Task: estimate the DFT-PBEsol result for FrRb2Br3 [P-3m1].
Answer: elastic stiffness constant C13 10.94 GPa, elastic stiffness constant C33 18.29 GPa, elastic stiffness constant C44 10.47 GPa, ν_VRH 0.294, aggregate compressional wave velocity VP 2.298 km/s and transverse elastic wave velocity in the polycrystal 1.241 km/s

Q: What does DFT-PBEsol give for the lanthanum cobalt nickel arsenide LaCoNiAs2 [I-4m2, no. 119]?
A: The elastic stiffness constant C13 is 93.73 GPa, the elastic stiffness constant C33 is 115.1 GPa, the elastic stiffness constant C44 is 58.82 GPa, the largest single-site spin moment (m_max) is 0.542 μ_B, the ν_VRH is 0.330 and the aggregate compressional wave velocity VP is 4.588 km/s.

Q: What does DFT-PBEsol give for TiTaIr2 [P4/mmm]?
A: The elastic stiffness constant C13 is 219.9 GPa, the elastic stiffness constant C33 is 407.0 GPa, the elastic stiffness constant C44 is 118.1 GPa, the ν_VRH is 0.327, the aggregate compressional wave velocity VP is 4.996 km/s and the transverse elastic wave velocity in the polycrystal is 2.534 km/s.

Task: estimate the DFT-PBEsol result for ordered GeHf0.5Ti0.5O3 [R3m, no. 160].
Answer: elastic stiffness constant C13 77.74 GPa, elastic stiffness constant C33 139.7 GPa, elastic stiffness constant C44 33.27 GPa, ν_VRH 0.339, aggregate compressional wave velocity VP 5.593 km/s and transverse elastic wave velocity in the polycrystal 2.759 km/s

Task: estimate the DFT-PBEsol result for the Sc-Co-Pt compound Sc2Co3Pt [R-3m, no. 166].
Answer: elastic stiffness constant C13 109.5 GPa, elastic stiffness constant C33 252.1 GPa, elastic stiffness constant C44 81.55 GPa, largest single-site spin moment (m_max) 1.075 μ_B and ν_VRH 0.311

Q: What does DFT-r2SCAN give for the Co-Ni-Cu compound Co4NiCu [P3m1, no. 156]?
A: The elastic stiffness constant C13 is 112.3 GPa, the elastic stiffness constant C33 is 365.3 GPa, the elastic stiffness constant C44 is 72.51 GPa, the largest single-site spin moment (m_max) is 1.945 μ_B, the ν_VRH is 0.311 and the aggregate compressional wave velocity VP is 5.998 km/s.

Task: estimate the DFT-PBEsol result for the Mn-Fe-Pd-Ni compound Mn2Fe2PdNi3 [P4/mmm, no. 123].
Answer: elastic stiffness constant C13 166.7 GPa, elastic stiffness constant C33 260.3 GPa, elastic stiffness constant C44 121.0 GPa, largest single-site spin moment (m_max) 3.298 μ_B, ν_VRH 0.304 and aggregate compressional wave velocity VP 5.661 km/s

Task: estimate the DFT-PBEsol result for the Sr-Ca-Bi compound SrCa8Bi6 [R-3, no. 148].
Answer: elastic stiffness constant C13 28.28 GPa, elastic stiffness constant C33 21.67 GPa, elastic stiffness constant C44 22.84 GPa, ν_VRH 0.318, aggregate compressional wave velocity VP 2.649 km/s and transverse elastic wave velocity in the polycrystal 1.369 km/s

Q: What does DFT-PBEsol give for ordered CsLaS0.5Se1.5 [P3m1, no. 156]?
A: The elastic stiffness constant C13 is 22.14 GPa, the elastic stiffness constant C33 is 60.28 GPa, the elastic stiffness constant C44 is 18.98 GPa and the ν_VRH is 0.273.

Task: estimate the DFT-PBEsol result for the Co-Sn compound Co8Sn [I4/mmm, no. 139].
Answer: elastic stiffness constant C13 161.6 GPa, elastic stiffness constant C33 293.0 GPa, elastic stiffness constant C44 127.4 GPa, largest single-site spin moment (m_max) 1.476 μ_B, ν_VRH 0.304 and aggregate compressional wave velocity VP 5.843 km/s

Task: estimate the DFT-r2SCAN result for the Co-Ni compound Co4Ni [I4/m, no. 87].
Answer: elastic stiffness constant C13 184.4 GPa, elastic stiffness constant C33 285.7 GPa, elastic stiffness constant C44 146.0 GPa, largest single-site spin moment (m_max) 1.942 μ_B, ν_VRH 0.322 and aggregate compressional wave velocity VP 6.000 km/s

Q: What does DFT-PBEsol give for the barium thallium arsenide BaTlAs [P3m1, no. 156]?
A: The elastic stiffness constant C13 is 26.87 GPa, the elastic stiffness constant C33 is 38.74 GPa, the elastic stiffness constant C44 is 26.47 GPa, the ν_VRH is 0.293, the aggregate compressional wave velocity VP is 2.820 km/s and the transverse elastic wave velocity in the polycrystal is 1.525 km/s.

Task: estimate the DFT-PBEsol result for Y2ScAg [P4/mmm].
Answer: elastic stiffness constant C13 51.83 GPa, elastic stiffness constant C33 60.05 GPa, elastic stiffness constant C44 42.25 GPa, ν_VRH 0.319, aggregate compressional wave velocity VP 4.020 km/s and transverse elastic wave velocity in the polycrystal 2.071 km/s

Task: estimate the DFT-PBEsol result for Co4PdNi [P-6m2].
Answer: elastic stiffness constant C13 133.3 GPa, elastic stiffness constant C33 412.8 GPa, elastic stiffness constant C44 87.84 GPa, largest single-site spin moment (m_max) 1.775 μ_B, ν_VRH 0.296 and aggregate compressional wave velocity VP 6.162 km/s

Task: estimate the DFT-PBEsol result for Fe6ZrGe4 [R-3m] (remark: not the ground state).
Answer: elastic stiffness constant C13 84.83 GPa, elastic stiffness constant C33 269.3 GPa, elastic stiffness constant C44 52.20 GPa, largest single-site spin moment (m_max) 1.758 μ_B, ν_VRH 0.306 and aggregate compressional wave velocity VP 5.549 km/s

Task: estimate the DFT-PBEsol result for the V-Mn-Fe compound V3Mn2Fe [P4/mmm, no. 123].
Answer: elastic stiffness constant C13 158.3 GPa, elastic stiffness constant C33 467.0 GPa, elastic stiffness constant C44 92.68 GPa, largest single-site spin moment (m_max) 0.556 μ_B, ν_VRH 0.311 and aggregate compressional wave velocity VP 7.260 km/s